DFT results

amorphous In-Zn oxide (In:Zn = 2:1), O atom (neighbours In at 2.04 Å (which has 5 O), In at 2.10 Å (5 O), In at 2.20 Å (5 O); 2.56 Å from the defect) at an O vacancy holding one H (charge +1; as H on metal; the missing O was bonded to 3 In and 1 Zn; nearest metals In at 2.3 Å, In at 2.4 Å, In at 2.4 Å, Zn at 2.7 Å and In at 2.9 Å) by HSE06 ΔSCF on r2SCAN geometries (remark: not checked against measurements; a learned potential made the glass; the structure isn't a minimum in HSE06; includes a lasting rearrangement of the glass; without the cell's charged background, about 0.2 eV higher per unit of positive charge) → O 1s binding energy relative to the average for oxygen in the defect-free film -0.34 eV
additional C atom in a-Ti42C17N41, single model, transition state limiting the easiest long-range path, neighbours N (1.37 Å), Ti (2.12 Å), Ti (2.16 Å), Ti (2.68 Å), ZPE not included by PBEsol on rescaled r2SCAN geometries (remark: not checked against measurements; a most stable site has a host atom moved to another place, and a lower one may have been missed; one hop may have a higher saddle; an unconverged hop may be higher; exchange with the host's own atoms wasn't searched, and may be easier; for H in metallic glasses such barriers are mostly above the measured ones; a learned potential made the glass) → diffusivity activation energy (E_a) 1.88 eV
zinc-blende CdS (F-43m), Pb on Cd's site by r2SCAN with HSE06 band edges → ZPL energy for electron capture by the +1 charge state 1.19 eV, Franck–Condon shift for electron capture at charge +1 0.34 eV, average phonon energy for electron capture in charge state +1 32 meV, lower bound on the Huang–Rhys factor S for electron capture in charge state +1 10.9, classical ΔE_b for nonradiative electron capture at charge +1 0.52 eV, luminescence band width at 300 K for capture of an electron by the defect with charge +1 0.33 eV
AlN (10-10) facet with one Al–NH2 bond per top Al and one N–H bond per top N, reaction N-AlCl2* + NH2 → N-AlCl(NH2)* + Cl (ligand's substitution by a radical; following N-H* + AlCl3 → N-AlCl2* + HCl; the grafted Al is bonded to one N and two NH2 of the surface), simulation box cross-sectional area: 0.93 nm2 by transition-state theory on r2SCAN+rVV10 (remark: not checked against measurements; a barrierless path may exist; the products lie above the transition state) → base-10 logarithm of the forward reaction rate constant (s⁻¹) from the adsorbed complex at 300 °C 6.8, base-10 logarithm of the forward reaction rate constant (s⁻¹) from the adsorbed complex at 400 °C 7.5
C (Fd-3m, no. 227), Co substitutional (Co_C), charge -2, spin 3/2, about Td symmetry, nucleus: C with 4 C at 1.52 to 1.55 Å, 3.92 Å from the atom with the most spin, mean of 12 alike by hybrid DFT (HSE06) → ¹³C hyperfine A-tensor eigenvalue closest to zero 6.80 MHz, intermediate-magnitude principal value of the ¹³C hyperfine tensor 6.81 MHz, largest-magnitude principal value of the ¹³C hyperfine tensor 9.03 MHz, part of the ¹³C hyperfine constant a_iso due to core-electron spin polarization -0.47 MHz
α-Al2O3, C–Zn complex (C_Al–Zn_Al), charge +1, spin 1/2, about C1 symmetry, nucleus: C with 3 O at 1.28 to 1.30 Å, part of the defect, 2.83 Å from the atom with the most spin by r2SCAN on HSE06 geometries → local spin population from Voronoi analysis 0.000 electrons
isolated Ag adatom at a close-packed step edge of Nb(110) by DFT (PBEsol) → d(Nb)_min at the bottom of the step 2.70 Å, q_B at the foot of the step -0.54 e, absolute Hirshfeld spin moment at the foot of the step 0.00 μ_B
interstitial hydrogen close to the interface between HfO2 and GaN(0001), z = 3.9 Å into the a-HfO2 from interface 1, GaN Ga face (0001) against amorphous HfO2, coordination 1 O (q = +1) and 3 Hf (q = -1) by hybrid DFT (HSE06) (remark: one site in one model; one charge is only metastable; the glass itself may hold the carrier; includes a wider rearrangement of the stack; its depth differs with its charge; this method missed its lab check; includes rebonding) → total mass-weighted displacement, +1/-1 47.6 amu^½ Å
decomposition of SiHCl3* to SiCl3* + H* over silicon-terminated tetragonal MoSi2(112) with preadsorbed iodine (5.6 atoms/nm²), slab area 1.24 × 10⁻¹⁴ cm² per cell by harmonic transition-state theory on rev-vdW-DF2 (remark: this method missed its lab check on clean surfaces' barriers; the surface itself rearranges; the barrier may be too high, as the path starts above the reactants' lowest state; the layer rearranges into a higher form than its reference, and a lower one may exist; the search may have missed a lower arrangement of the layer; may be too fast, as any rise to the separated fragments isn't counted) → base-10 logarithm of the forward reaction rate constant in s⁻¹ at 200 °C -10.1, base-10 logarithm of the forward reaction rate constant in s⁻¹ at 300 °C -6.2, base-10 logarithm of the forward reaction rate constant in s⁻¹ at 400 °C -3.4
Si4O5N2 on Si(001), Si dangling bond (backed by three Si, a model of the Pb1 centre) with As in place of the Si near the interface, 1.1 Å into the Si from interface 2 by DFT (r2SCAN) (remark: one site in one model; shallow levels aren't counted) → stable charge state throughout the Si band gap 0.00 e
amorphous SiO2 surface with 4.1 OH groups per nm², band of the O-H stretch of hydrogen-bonded OH bonded to Si (the higher in wavenumber of 2 such; one mode per cell) at the reacting site before the step O-H* + Si(nPr)(OMe)3 → O-Si(OMe)3* + C3H8, computational cell 1.5 nm² in area by r2SCAN+rVV10 (remark: such values missed their lab check in r2SCAN+rVV10; one small patch, and a learned potential made the glass; rough for a hydrogen-bonded group) → anharmonic frequency (Morse estimate) 3388 cm^-1
NH3* → NH2* + H* on Ru(0001) precovered with 5.9 C2H5/nm², slab area 1.02 × 10⁻¹⁴ cm² per cell by RPBE//rev-vdW-DF2 → activation energy of the reverse reaction from the separately adsorbed products 1.28 eV, apparent activation barrier, referenced to the gas-phase reactant 1.53 eV, change in apparent activation energy relative to the clean surface, both measured from the gas phase 0.81 eV
In-Ga-Zn oxide (amorphous, 1:2:1 metal atomic ratio), O atom (neighbours Ga at 1.92 Å (which has 4 O), In at 2.14 Å (4 O), In at 2.17 Å (6 O); 1.97 Å from the defect) at an O vacancy with one H 3.7 Å away (charge 0; as H on metal; the missing O was bonded to 1 In and 2 Ga; the metals nearest to the vacant site are In at 1.7 Å, Ga at 1.8 Å, In at 2.7 Å, Ga at 2.8 Å and Ga at 3.2 Å) by LAK on r2SCAN geometries (remark: not checked against measurements; a learned potential made the glass; it may ionize in a larger cell; this form is never the stable one in HSE06) → isotropic hyperfine interaction constant of the ¹⁷O nucleus -71.0 MHz, ¹⁷O hyperfine principal value (smallest in magnitude) -56.0 MHz, intermediate-magnitude ¹⁷O A-tensor principal component -56.0 MHz, principal ¹⁷O HFCC (largest in magnitude) -100 MHz
SiO2 on the polar faces of 4H-SiC (model 2), C atom (bonded to 1 H at 1.09 Å, 1 C at 1.68 Å and 2 Si at 1.86 Å; 0.5 Å from the defect's centre; 0.1 Å into the amorphous SiO2 from the interface at the Si face (0001) of 4H-SiC) at a C dangling bond (backed by three Si, a C adatom over a second-layer C) with added H (charge +2; 0.5 Å into the amorphous SiO2 from the interface at the Si face (0001) of 4H-SiC) in a stack by hybrid DFT (HSE06) (remark: one small model of the interface; the defect has rebonded away from its first site) → q_C (IAO, ground state) -0.62 e
transition state of the gas-phase protolysis SnCl2 + CH3C(O)OH → Sn(CH3C(O)O)Cl + HCl, on the singlet potential energy surface by ωB97X-D3(BJ) → bond-breaking Sn···Cl distance 2.99 Å, Mayer bond order (MBO) of the Sn–Cl bond being broken 0.26, bond-breaking H···O distance 1.71 Å, Mayer bond order (MBO) of the H–O bond being broken 0.06, Sn···O separation in the nascent bond 2.14 Å, Mayer's bond order for the nascent tin-oxygen bond 0.74
anatase TiO2 (I41/amd) with Ce at 1.56% of the Ti positions and a dopant density of 4.6 × 10²⁰ /cm³, neutral dopants in a periodic supercell, undoped r2SCAN lattice parameters, without SOC by LAK on r2SCAN geometries (remark: not checked against measurements) → rms electron–defect scattering matrix element of the dopant multiplied by supercell volume Ω, for q = 0.66 Å⁻¹ at 0.12 eV from the conduction band edge 70 eV Å³